Calculated properties

MoSeS [P-3m1, #164], Mo-site Tm; HSE (remark: further charges may be stable; 4f levels left out); acceptor ionization energy (0/1-): 0.23 eV; (0/1-) thermodynamic transition level below the conduction band edge: 1.03 eV
Mg$_2$SrS$_3$ [P-3m1, #164], S vacancy defect, at (0, 0, 0.5) on the 1b Wyckoff position; r²SCAN with HSE06 band edges (remark: further charges may be stable); (2+/1+) thermodynamic transition level above the valence band edge: 2.36 eV; (2+/1+) thermodynamic transition level below the conduction band edge: 1.18 eV; (1+/0) thermodynamic transition level above the valence band edge: 2.78 eV; donor ionization energy (1+/0): 0.75 eV
MgCu$_2$SiTeSe$_3$ [Cm, #8], Si-site P; r²SCAN with HSE06 band edges; (1+/0) thermodynamic transition level above the valence band edge: 0.92 eV; donor ionization energy (1+/0): 0.86 eV; acceptor ionization energy (0/1-): 1.27 eV; (0/1-) thermodynamic transition level below the conduction band edge: 0.51 eV
CaH2P2O7 [C2/c], F on O's site, site 8f at 0.09 0.24 0.6; HSE; (1+/1-) thermodynamic transition level above the valence band edge: 4.91 eV; (1+/1-) thermodynamic transition level below the conduction band edge: 2.79 eV
Li5La5Si4N12 [P-4b2], Cr on Li's site, site 2c at 0 0.5 0; r²SCAN with HSE06 band edges; (2+/1+) thermodynamic transition level above the valence band edge: 1.77 eV; (2+/1+) thermodynamic transition level below the conduction band edge: 1.77 eV; (1+/0) thermodynamic transition level above the valence band edge: 2.40 eV; donor ionization energy (1+/0): 1.13 eV
2H-AlN, Ge–Ge complex (Ge$_{Al}$–Ge$_{Al}$); r²SCAN (remark: the host may rearrange around Ge_Al–Ge_Al(-2)); (0/2-) thermodynamic transition level above the valence band edge: 4.47 eV
m-HfO$_2$, In–Mg complex (In$_{Hf}$–Mg$_{Hf}$); HSE; (1-/3-) thermodynamic transition level above the valence band edge: 1.75 eV; (1-/3-) thermodynamic transition level below the conduction band edge: 3.94 eV
Ruddlesden-Popper SnSr$_2$O$_4$ [I4/mmm, #139], O vacancy defect, Wyckoff position 4e at (0, 0, 0.16); HSE (remark: further charges may be stable); (2+/0) thermodynamic transition level above the valence band edge: 2.88 eV; (2+/0) thermodynamic transition level below the conduction band edge: 1.62 eV